Calculated properties

## SiH<sub>2</sub>Cl<sub>2</sub>/TiC(100) adsorption system with a bare substrate, molecular adsorbate, areal density 0.82 nm⁻²
r²SCAN+rVV10 in VASP results
remark: this method missed its lab check; at best metastable, as a reacted form is lower in r2SCAN+rVV10
adsorption energy E<sub>ads</sub> (negative = exothermic): -1.46 eV

## MoSi2 in I4/mmm, free-standing 2.94 nm thick (110) film, 13 atomic layers, with 5.6 N atoms/nm² adsorbed in an ordered layer on the top face
PBEsol on rescaled r²SCAN geometries results
remark: this method missed its lab check on elements' work functions
average work function of the top and bottom surfaces: 4.60 eV

## clean AlN (10-10) facet, neutral S atom on N's site, 1.23 nm² slab cell
r²SCAN+rVV10 results
remark: the reference's carrier lies at the surface, so it depends on that one's depth
average sulfur–host bond length in the first atomic layer of the surface: 2.30 angstrom
mean S–host bond length d<sub>avg</sub> at a site in the second atomic layer: 2.29 angstrom
average S–host bond length for S in the third atomic layer: 2.24 angstrom
mean host–S bond length, layer 4: 2.23 angstrom
average S–host bond length for S in the sixth atomic layer: 2.21 angstrom

## wurtzite GaN in P6<sub>3</sub>mc, Be<sub>Ga</sub>–Si<sub>Ga</sub>, charge 0, Cs symmetry, local vibrational mode: the 6th highest of 9, in a phonon gap
DFT (r2SCAN) results
remark: its lab check passed, but had no case like this
harmonic frequency: 473 1/cm

## monoclinic HfO2 in P21/c, W on Hf's site next to a vacancy of Hf, charge -1, spin 1/2, about C1 symmetry, nucleus: Hf with 7 O at 2.04 to 2.24 Å, 2.22 Å from the atom with the most spin
r²SCAN on HSE06 geometries results
remark: this charge is never the stable one; the isotropic part lacks core polarization
isotropic component of the ¹⁷⁷Hf hyperfine tensor: -18.3 MHz
¹⁷⁷Hf anisotropic hyperfine parameter b (A∥ = a + 2b): -0.62 MHz

## clean Pd(111), ordered monolayer of the amine C10H6F17N (R-NH2 → RNH2*, R = 1H,1H,2H,2H-perfluorodecyl), 3.81 × 10¹⁴ molecules/cm², 1 per cell
rev-vdW-DF2 results
remark: this kind of calculation missed its lab check; r2SCAN+rVV10's magnetism here may be an artefact
monolayer height, measured from the uncoated surface's highest atom to the molecules' highest atom with H omitted: 14.2 angstrom

## grain-boundary diffusion of Si along the (11-24)[1-100] symmetric tilt boundary of hcp Ru
DFT-PBEsol results
remark: the same calculation in r2SCAN missed its lab check
E<sub>a</sub> along [1-100], with any defect formation energy included: 2.69 eV
E<sub>a</sub> along [22-4-3], with any defect formation energy included: 2.25 eV
activation energy in the easiest direction minus the bulk value: -2.37 eV
Q<sub>gb</sub>,min − Q<sub>bulk</sub> + E<sub>seg</sub>: -3.54 eV

## added fluorine atom in amorphous Ru<sub>80</sub>P<sub>20</sub>, in one cell, at the highest saddle of the easiest endless path, with nearby atoms Ru 2.09, Ru 2.16, Ru 2.19, Ru 2.24 Å away
DFT (r2SCAN) results
remark: a learned potential made the glass
Bader effective charge of F: -0.73 e
approximate partial molar volume of fluorine (per atom): 13.8 Å3
maximum atomic displacement in the host (occurring for Ru): 1.08 angstrom

## aqueous complexation of [Ti(H<sub>2</sub>O)<sub>6</sub>]³⁺ with the dianion C<sub>4</sub>H<sub>4</sub>O<sub>6</sub>²⁻ yielding [Ti(C<sub>4</sub>H<sub>4</sub>O<sub>6</sub>)(H<sub>2</sub>O)<sub>4</sub>]⁺ plus 2 H<sub>2</sub>O, ligand, in any protonation state: L-tartrate
PBE0-D3(BJ)/SMD//B3LYP-D4 with no outer waters results
remark: the same calculation in ωB97M-V/SMD missed its lab check; the method's mean absolute error on like measurements is 10.0 log units
log10 of the stability constant at 25 °C: 21.2

## reaction Ta((CH3)3CN)(N(CH3)2)N* + H* → Ta((CH3)3CN)N* + HN(CH3)2* on N-terminated ε-TaN(10-11)
optB88-vdW//rev-vdW-DF2 results
remark: the same calculation in rev-vdW-DF2 missed its lab check; the saddle is only one stage's, and another may be higher; DFT didn't follow the whole path
activation barrier from reactants adsorbed at infinite separation: 2.37 eV

## short-circuited ZrB<sub>2</sub>(0001)/Ga<sub>0.67</sub>Sc<sub>0.33</sub>N(0001)/ZrB<sub>2</sub>(0001) capacitor with a wurtzite film and B-terminated electrodes, 8 cation layers, cation-ordered alloy with the minority species in zigzag chains, AlB<sub>2</sub>-structured ZrB<sub>2</sub> strained into lattice match with the film, sharp-interface monodomain model
PBEsol on r²SCAN+rVV10 geometries results
remark: the same calculation in r2SCAN+rVV10 missed its lab check; includes any change in the interface's bonding
electron barrier change ΔΦ<sub>n</sub> upon polarization switching (away from the electrode minus toward it): -0.89 eV

## Cr(CO)<sub>3</sub>(NH<sub>3</sub>)⁻ + CO⁺ ion-pair channel of gas-phase Cr(CO)<sub>4</sub>(NH<sub>3</sub>) under electron impact
B2GP-PLYP-D3(BJ)//ωB97X-D3(BJ) results
remark: not checked against measurements; the double hybrid and the other functionals disagree; spin-contaminated
0 K thermochemical limit for the reaction: 16.32 eV

## 3C-SiC, W<sub>Si</sub> center, charge state +1, 1 unpaired electron, free-carrier scattering neglected, defect concentration 1 × 10²⁰ cm⁻³
r²SCAN + T-matrix and Boltzmann transport results
remark: this method missed its lab check on dopants that give free carriers; the defect's scattering is probably a little low; leaves out scattering by the defect's spin or reorientation; the force constants are rough
lattice thermal conductivity κ<sub>L</sub> at 300 K including only the force-constant perturbation of the defect: 227 W/m-K

## CrO<sub>2</sub>Cl<sub>2</sub> + H<sub>2</sub>O<sub>2</sub> → CrO<sub>2</sub>(OOH)Cl + HCl (gas-phase protonolysis)
transition-state theory with Eckart tunneling on CCSD(T)//ωB97X-D3(BJ) results
remark: the same calculation in ωB97M-V missed its lab check on rates; its basis overbinds saddles with such heavy atoms, so the barrier is probably too low
log10 rate constant (cm3 molecule-1 s-1, 100 °C, high-P limit): -24.1
log10 rate constant (cm3 molecule-1 s-1, 200 °C, high-P limit): -22.1
log10 rate constant (cm3 molecule-1 s-1, 300 °C, high-P limit): -20.8
log10 rate constant (cm3 molecule-1 s-1, 400 °C, high-P limit): -19.9

## Hf–O bond cleavage in Hf(OH)F<sub>2</sub>-OHf(OH)<sub>3</sub> (a cluster model of HfO<sub>2</sub>) by H<sub>3</sub>PO<sub>4</sub> in aqueous solution, with 3 more explicit water molecules and 1 mol dm⁻³ etchant, entering group attaches to the metal first, not the most favourable route found
ωB97M-V/SMD//B3LYP-D4 results
remark: this method missed its lab check; the metal has fewer neighbors than in many solids, so may react far more easily than its film; the metal may hold too few waters; ωB97M-V's barriers on metals are below measured ones; forms with a further bridge, which can be much lower, were left out
maximum Gibbs energy rise from the reactants or any minimum to a later transition state at 25 °C: 64.1 kJ mol⁻¹

## vapor-phase silylation Pt(CH<sub>3</sub>)<sub>2</sub>(1,5-cod) + SiHCl<sub>3</sub> → Pt(SiCl<sub>3</sub>)(CH<sub>3</sub>)(1,5-cod) + CH<sub>4</sub>, cod: 1,5-cyclooctadiene
PBE0-D3(BJ)//ωB97X-D3(BJ) results
remark: not checked against measurements
enthalpy of the singlet transition state for step 2 of 2 relative to the separated reactants at 298 K: 23.0 kJ mol⁻¹

## amorphous Ga<sub>2</sub>O<sub>3</sub>, O atom (bonded to 3 Ga; 3.11 Å from the defect) at an O vacancy holding one H (charge +1; as H on metal; the missing O was bonded to 3 Ga; nearest metals Ga at 1.9 Å, Ga at 2.2 Å, Ga at 2.6 Å, Ga at 2.7 Å and Ga at 2.9 Å)
LAK on r²SCAN geometries results
remark: such values missed their lab check; a learned potential made the glass
C_Q (e²qQ/h) of ¹⁷O: 4.78 MHz

## gas-phase reaction HfF4 + NH3 → HfF3(NH2) + HF
PBE0-D3(BJ) results
remark: not checked against measurements
ΔS<sub>rxn</sub> at 298 K and 1 bar: 21 J/(mol K)

## a-SiO<sub>2</sub> (4.1 OH/nm²), band of the Si-O stretch of O bonded to Ru and Si (the higher in wavenumber of 2 such; one mode per cell) at the reacting site after the step O-H* + O-Ru(C5H5)* → (O)2Ru* + CpH (earlier: RuCp2 binds at O-H and loses Cp as CpH), lateral cell size 1.5 nm²
r²SCAN+rVV10 results
remark: not checked against measurements; one small patch, and a learned potential made the glass; the product may have lower forms
surface-normal component of the infrared intensity per cell: 160 km/mol

## HF-induced Si-Br cleavage in Si(SiH<sub>3</sub>)<sub>3</sub>-Br (halogen-etched Si cluster model, aqueous), explicit solvation by 3 further H2O, 1 mol dm⁻³ etchant, by an associative mechanism
DLPNO-CCSD(T)/CBS//B3LYP-D4 plus ωB97M-V/SMD solvation results
remark: this method missed its lab check; no saddle was found, so a constrained structure stands in for it
Gibbs free energy of TS2 (Si–Br bond cleavage) relative to the separated reactants at 25 °C: 13.0 kJ mol⁻¹

## amorphous ZrO2 on amorphous Al2O3, O vacancy (charge +2; 2.0 Å into the amorphous Al2O3 from the interface; nearest its centre are O at 1.8 Å, Al at 2.0 Å and Al at 2.0 Å) in a stack
PBEsol on HSE06 geometries results
remark: atoms' shifts narrowly missed their lab check; one small model of the interface; includes a wider rearrangement of the stack
defect-induced O 1s XPS binding energy shift in the initial-state approximation for the one atom of the higher-valued of 2 types located 3.4 Å from the center of the defect: 0.45 eV
change in initial-state Al 2p binding energy caused by the defect at one atom 3.4 Å from its centre: 1.03 eV
change in initial-state O 1s binding energy caused by the defect at one atom 3.5 Å from its centre: 0.18 eV
change in initial-state Al 2p binding energy caused by the defect at one atom 3.6 Å from its centre: 0.76 eV

## As dangling bond (backed by one Al, one Ga and one In) with added NH2 near the interface of Al2O3 on As-terminated In0.5Ga0.5As(001), depth 1.1 Å in the In<sub>0.5</sub>Ga<sub>0.5</sub>As, upper As-terminated (001) face against Al<sub>2</sub>O<sub>3</sub>, interface 1
DFT (r2SCAN) results
remark: one site in one model; the site was built around H, so may be tight; a lower structure may be missing; the passivant also bonds to other atoms; not checked against measurements
passivation energy relative to molecular N<sub>2</sub> and H<sub>2</sub>, E<sub>F</sub> at In<sub>0.5</sub>Ga<sub>0.5</sub>As mid-gap, negative when exothermic: -1.22 eV
ΔE<sub>r</sub> of passivation by NH<sub>3</sub> releasing 1/2 H<sub>2</sub> (ΔE<sub>r</sub> < 0 exothermic), E<sub>F</sub> = midgap of In<sub>0.5</sub>Ga<sub>0.5</sub>As: -0.23 eV

## α-Al<sub>2</sub>O<sub>3</sub> in R-3c, C<sub>Al</sub>–V<sub>Al</sub>, charge +3, C3 symmetry, atom: the defect's C, with 3 O as neighbours
DFT (r2SCAN) results
remark: the ground state's spin is unsure
on-site force constant along the stiffest axis (all other atoms fixed): 72.7 eV/Å²
on-site force constant along the intermediate principal axis (all other atoms fixed): 72.2 eV/Å²
minimum principal value of the onsite force-constant tensor Φ<sub>ii</sub> (all other atoms clamped): 22.8 eV/Å²

## ferroelectric Pca21-phase ZrO<sub>2</sub> with uncompensated V_O (3.12% of O sites), (111) thin film, ε<sub>biaxial</sub> = 0%, Zr<sub>32</sub>O<sub>62</sub> supercell, coherent switching via Pbcm with oxygen passing through the cation layers
HSE06 on r²SCAN+rVV10 geometries results
remark: not checked against measurements
ferroelectric switching energy barrier: 152.6 meV per formula unit